Calculated properties

With r²SCAN, we obtain for an SnS-type monolayer of GeSe (at +4% strain along the zigzag axis with the other axis held, in a form that is relaxed from a start with the two planes slid opposite ways, and the metals close together between the chalcogens, on the polar form's lattice) (remark: not checked against measurements) a total energy with respect to the polar structure of -40.54 meV per 4-atom cell.
With LDA on r²SCAN+rVV10 geometries, we obtain for the Pt(111)/wz-Al$_{0.67}$Sc$_{0.33}$N(0001)/Pt(111) heterostructure under short-circuit conditions (t = 8 cation planes, chain-ordered alloy with zigzag chains of the less abundant cation, fcc Pt lattice-matched to the film by strain, abrupt single-domain model, 1 ML Ta replacing the outermost electrode plane at the top interface, P away from the top interface) (remark: the same calculation in HSE06 missed its lab check; an electrode reconstructed) an electron barrier height for polarization directed away from the interface of 0.56 eV, an electron Schottky barrier height with polarization pointing toward the interface of 1.89 eV, a hole injection barrier at the electrode from which the polarization points away of 2.31 eV and a depth of the valence-band maximum below the electrode Fermi level (P toward the interface) of 0.98 eV.
With G0W0@ωB97X-D3(BJ)//ωB97X-D3(BJ), we obtain for gaseous AlCl2(OCH2CF3) (name: dichloro(2,2,2-trifluoroethoxo)aluminium) (remark: not checked against measurements) an electron binding energy of occupied level 8, numbered downward from the highest with degenerate levels taken together of 15.9 eV, an electron binding energy of occupied level 9, numbered downward from the highest with degenerate levels taken together of 16.6 eV, an electron binding energy of occupied level 10, numbered downward from the highest with degenerate levels taken together of 16.6 eV, an electron binding energy of occupied level 11, numbered downward from the highest with degenerate levels taken together of 17.5 eV, an electron binding energy of occupied level 12, numbered downward from the highest with degenerate levels taken together of 17.6 eV and an electron binding energy of occupied level 13, numbered downward from the highest with degenerate levels taken together of 18.3 eV.
With DD-PBE0 on r²SCAN+rVV10 geometries, we obtain for (Y, Nb) co-doped BaZrO$_3$ perovskite (1 Y and 1 Nb on Zr sites per 8 f.u.) (most stable configuration found, cell and ions fully relaxed, P4/m symmetry) (remark: not checked against measurements) a calculated energy gap of 4.42 eV.
Calculations on the gas-phase dissociative electron attachment e⁻ + Mg(NHMe)(NEtMe) → Mg(NEtMe) + NHMe⁻ with B2GP-PLYP-D3(BJ)//ωB97X-D3(BJ) (remark: not checked against measurements) yield a thermochemical reaction threshold ΔE(0 K) of 2.80 eV.
Calculations on the band of the antisymmetric C-H stretch of CH3 bonded to C (4 modes per cell) at the reacting site before the step O-AlMe(OiPr)* + H2O → O-Al(OH)(OiPr)* + CH4 (earlier: AlMe2(OiPr) monomer binds at O-H and loses Me as CH4) on a-InGaZnO$_4$ with 6.9 surface OH sites per nm² (1.2 nm² per periodic cell) with GGA-PBEsol (remark: not checked against measurements; one small patch, and a learned potential made the glass; rough, from few k-points) yield an IR intensity per cell summed over both in-plane directions of 40 km/mol.
With a collision-limit estimate on ωB97M(2)//PBE0-D3(BJ), we obtain for the gas-phase reaction Mo(CO)5(CNMe) → Mo(CO)5 + CNMe (CNMe: methyl isocyanide) (remark: not checked against measurements) an upper limit of log10 k∞ (k∞ in s⁻¹) at 200 °C of -2.9, an upper limit of log10 k∞ (k∞ in s⁻¹) at 300 °C of 0.7 and an upper limit of log10 k∞ (k∞ in s⁻¹) at 400 °C of 3.3.
With TASK, we obtain for an O vacancy near the a-Al$_2$O$_3$/c-In$_2$O$_3$(001) (bixbyite) interface (0.1 Å into the bixbyite In2O3 from interface 2, at a site bonded to 1 Al + 2 In) (remark: one site in one model; shallow levels aren't counted) a most stable charge state for E$_F$ at the bixbyite In$_2$O$_3$ VBM of 2 e and a lowest-energy charge state when the Fermi level lies at the conduction band edge of bixbyite In$_2$O$_3$ of 0.00 e.
With DD-RSH-CAM, we obtain for C$_{i}$ in indium antimonide a nearest-neighbour distance d$_{NN}$ of C (neighbour: Sb), charge 0 of 2.17 Å.
Calculations on (CH$_3$)$_3$CNH$_2$* → (CH$_3$)$_3$CNH* + H* on Mo(110) precovered with 2.9 (CH$_3$)$_3$CN/nm² (slab cell with a surface area of 1.75 nm²) with rev-vdW-DF2 (remark: this method missed its lab check on clean surfaces' barriers) yield an activation barrier relative to the adsorbed reactant of 0.85 eV and a transition-state energy referenced to the vapor-phase reactant of 0.44 eV.
Calculations on Nb on Si's site in beta-Si3N4 (P63/m) (charge 0, spin 1/2, about Cs symmetry, nucleus: Si with 4 N at 1.69 to 1.77 Å, 2.97 Å from the atom with the most spin) with DD-PBE0 on HSE06 geometries yield a spin density integrated over the atom's Voronoi cell of 0.010 electrons.
With DD-PBE0 on HSE06 geometries, we obtain for Pd on Ti's site in rutile TiO2 (P42/mnm) (charge -1, spin 1/2, about D2h symmetry, nucleus: Ti with 6 O at 1.88 to 2.01 Å, 2.91 Å from the atom with the most spin, mean of 2 alike) a spin density integrated over the atom's Voronoi cell of 0.020 electrons.
With r²SCAN+rVV10, we obtain for an AP-stacked CdI$_2$-type ZnBr$_2$-on-ZrS$_2$ bilayer in the AbC AcB registry (stacking sequence read from the bottom up, capital letters denote anions, lattice-matched by strain) (remark: not checked against measurements) a perpendicular distance between facing atomic planes of neighbouring layers of 3.149 Å, an electrostatic potential of the top vacuum region relative to the bottom one of 96.4 mV, a wavenumber of the rigid-layer shear mode of 16.5 1/cm, an interlayer breathing frequency ω$_{LB}$ in the rigid-layer model of 33.9 1/cm and a Δn$_e$ transferred from the lower to the upper layer of -2.59 ×10¹² cm⁻².
Calculations on the band of the C-C stretch of CH3 bonded to C (mixed with the N-C stretch of CH2 bonded to C and N; the lower in wavenumber of 2 such; one mode per cell) at the reacting site after the step O-H* + (O)2Hf(NEtMe)2* → (O)3Hf(NEtMe)* + HNEtMe (earlier: Hf(NEtMe)4 binds at O-H and loses NEtMe as HNEtMe, then the grafted group loses NEtMe as HNEtMe to another O-H) on a-SiO$_2$ with 4.1 surface OH sites per nm² (1.5 nm² per periodic cell) with GGA-PBEsol (remark: not checked against measurements; one small patch, and a learned potential made the glass; the product may have lower forms; rough, from few k-points) yield an IR intensity per cell summed over both in-plane directions of 0.7 km/mol.
Calculations on the recoil ejection of AlF from the surface of α-Al$_2$O$_3$(0001), initially bare, with O replaced by 2 F at 7.3 per nm² (kick away from the surface along its normal, on AlF as a whole incl. bridging ligands, 2 Al-O, 3 Al-F and 1 F-Al anchoring bonds, Al 1.30 Å below the topmost atom, 1.37 nm² cell, 0 K) with PBEsol on r²SCAN geometries (remark: not checked against measurements) yield a frozen-fragment dissociation energy for loss of neutral AlF of 12.85 eV.
With rev-vdW-DF2, we obtain for Si(CH3)3(OCH(CH2N(CH3)2)(CH3)) adsorbed on Cu(111) a ΔE$_{ZPE}$,ads of 0.03 eV, a net QTAIM charge on the adsorbate of 0.03 e, a ΔΦ$_{ads}$ at an area of 1.41 nm² per adsorbate of -0.76 eV and a highest harmonic vibrational frequency of the adsorbate of 3027 1/cm.
Calculations on inward diffusion of O at the Si/Ti-terminated TiSi(210) surface (axes b < c < a, 1.0 O atoms/nm², from its most stable site on the surface to that up to 2.15 Å deep) with BEEF-vdW + harmonic transition-state theory on rescaled rev-vdW-DF2 geometries and vibrations (remark: not checked against measurements) yield a log₁₀(k/s⁻¹) at 200 °C of -9.7, a log₁₀(k/s⁻¹) at 300 °C of -5.8 and a log₁₀(k/s⁻¹) at 400 °C of -3.1.
Calculations on an O atom (bonded to 1 In and 3 Zn; 3.82 Å from the defect) at interstitial H (charge +1; as a hydroxyl; nearest metals Zn at 2.2 Å, Zn at 2.4 Å, Zn at 2.4 Å, Zn at 2.5 Å and Zn at 3.2 Å) in amorphous In-Ga-Zn oxide (In:Ga:Zn = 2:1:3) with HSE06 on r²SCAN geometries (remark: such values missed their lab check; a learned potential made the glass; includes a lasting rearrangement of the glass) yield a C_Q(¹⁷O) of 2.01 MHz.
Calculations on C on Si's site with added F near the interface of nitrided SiO2 on the polar faces of 4H-SiC (interface 1 of nitrided SiO$_2$ on Si-face 4H-SiC (0001), 0.7 Å into the 4H-SiC) with r²SCAN (remark: one site in one model; a metastable level in HSE06; the same calculation in HSE06 missed its lab check) yield a Fermi level above the 4H-SiC VBM at which charge states +3 and +2 have equal formation energy of 0.97 eV, a Fermi level above the 4H-SiC VBM at which charge states +1 and 0 have equal formation energy of 1.19 eV and a Fermi level above the 4H-SiC VBM at which charge states 0 and -1 have equal formation energy of 1.07 eV.
With PBEsol ΔSCF on r²SCAN+rVV10 geometries, we obtain for an O atom (in CHO2; bonded to C, and to Ga of the surface; one of 2 alike) of reacted HCOOH (split into CHO2 (on Ga) and H (on O)) on bare β-Ga2O3(010) (coverage 0.73 per nm²) (remark: not checked against measurements; the surface is metastable, as it has a lower form; other products may be lower) a ΔBE(O 1s) vs. O bonded to C in HCOOH(g) of -0.05 eV.
With r²SCAN with semicore states, we obtain for a Zn atom (bonded to 4 O at 1.92 to 2.04 Å) in amorphous In-Ga-Zn oxide (In:Ga:Zn = 3:2:1) (defect-free, quenched sample 5) (remark: such values missed their lab check; a learned potential made the glass; the sign means little, as η is near 1) a ⁶⁷Zn quadrupolar coupling constant C_Q of -19.8 MHz.
Calculations on NH$_3$_ad + Br_ad → NH$_2$_ad + HBr_ad on HfSi(210) (Si-terminated, b < c < a) with RPBE//rev-vdW-DF2 (remark: a lower path, on which other bonds change too, may exist) yield an E$_a$ relative to separately adsorbed reactants of 2.35 eV.
With rev-vdW-DF2, we obtain for an ordered monolayer of the carboxylic acid C3H6O2 (R-COOH → RCOO* + ½ H2, R = ethyl) on clean Rh(111) single-crystal surface (packing density 4.6 molecules/nm², 2 per supercell) (remark: this kind of calculation missed its lab check) a monolayer thickness (top atom of the uncoated surface to top atom of the molecules, excluding H) of 4.3 Å.
Calculations on the gas-phase TS for protolytic formation of Ta(CH$_3$)(OH)$_2$Cl$_2$ from Ta(CH$_3$)$_2$(OH)Cl$_2$ and H$_2$O with release of CH$_4$ (singlet-state reaction) with ωB97X-D3(BJ) yield a d(Ta–C) of the breaking bond of 2.40 Å, a MBO of the breaking Ta–C bond of 0.63, a d(H–O) of the breaking bond of 1.21 Å, a MBO of the breaking H–O bond of 0.48, a d(Ta–O) of the forming bond of 2.17 Å and a Ta–O Mayer bond order (forming bond) of 0.58.
Calculations on an O atom (bonded to 3 Ga and 1 Zn; 3.05 Å from the defect) at an O vacancy (charge 0; the missing O was bonded to 2 Ga and 1 Zn; nearest metals Ga at 1.4 Å, Ga at 1.5 Å, Zn at 2.1 Å, Zn at 3.1 Å and Ga at 3.1 Å) in amorphous gallium zinc oxide with an atomic Ga:Zn ratio of 2:1 with HSE06 on r²SCAN geometries (remark: such values missed their lab check; a learned potential made the glass) yield a C_Q(¹⁷O) of -3.18 MHz.
Calculations on Ni migration by the interstitial mechanism in IrSi (Pnma) (axes b < a < c) with RPBE on r²SCAN geometries (remark: not checked against measurements) yield a migration energy along [010] of 1.78 eV, a barrier to long-range 3D migration of 2.29 eV and a highest saddle-point energy along the Ni diffusion path relative to bulk Ni of 2.54 eV.
With r²SCAN+rVV10, we obtain for the added Zr atom (originally bonded to 6 F) carrying 4 tfac (the surface has 4 F fewer; tfac = trifluoroacetylacetonate) on β-phase ZrF$_4$(100) with a single added ZrF$_4$ unit (1.54 nm² slab cell) (remark: a state may be metastable; crowded by its periodic images) a Zr Bader charge of 2.78 e, a total ligand charge by Bader partitioning of -2.53 e, an outward displacement Δz of the zirconium atom of 1.32 Å, a shortest bond length between the Zr atom and the surface of 2.12 Å and a remaining surface coordination of the Zr atom, ligands excluded of 1.
With GGA-PBEsol, we obtain for interstitial oxygen (O) at the coincident interface between N-terminated wurtzite AlN(000-1) and Al$_3$Sc(111) (Γ = 1/1.16 atoms/nm², 4:13 interface supercell, twisted by 13.9°, AlN lattice strained 3.2% and 3.2%) (remark: not checked against measurements; an idealized interface, with no sites tried inside the AlN) a segregation energy at the most stable site, relative to an interstitial site in bulk Al$_3$Sc (negative = favourable) of -1.72 eV.
Calculations on a N$_{P}$-H$_{i}$ pair in indium phosphide (charge +1, C3v symmetry, local vibrational mode: the 3rd highest of 4, 2-fold degenerate) with r²SCAN yield a harmonic frequency shift on replacing the defect's hydrogen with deuterium of -19.3 1/cm, a harmonic H/D frequency ratio with the defect's H replaced by D of 1.049 and a ν$_{harm}$(¹⁵N) − ν$_{harm}$(¹⁴N) for isotopic substitution of the defect N of -12.0 1/cm.
With r²SCAN+rVV10, we obtain for the band of the symmetric C-H stretch of CH3 bonded to three Ru (one mode per cell) at the reacting site after the step SiMe3* → SiMe2* + Me* (earlier: SiMe3(NMe2) dissociates at its bond to NMe2) on uncovered (0001) face of ruthenium (1.0 nm² per periodic cell) (remark: not checked against measurements; the product may have lower forms) an out-of-plane IR intensity per cell of 0.0 km/mol.
Calculations on a Sn$_{In}$-V$_{In}$ pair in bixbyite indium oxide (first In site 6-coordinate by O, mean 2.18 Å, second In site 6-coordinate by O, mean 2.19 Å, spin-only moments 2 μB (charge +2) and 1 μB (charge +1)) with HSE (remark: the carrier changes its orbital on the way; the host also self-traps holes; such barriers missed their lab check, and real ones can be far lower) yield a Marcus barrier height for hole trapping at the defect with charge +1 of 0.04 eV.
With TASK on r²SCAN+rVV10 geometries, we obtain for a polar Pca2_1 ZrO$_2$(001) slab between the (110) faces of two molybdenum electrodes shorted together (8 cation planes thick, bcc Mo strained to fit the film, abrupt single-domain model, polarization counted from cubic fluorite, with 1 O removed for each outermost cation at its top interface, polarized away from the top interface) (remark: not checked against measurements) an internal electric field along the film normal (positive along the polarization) of 1.3 MV/cm.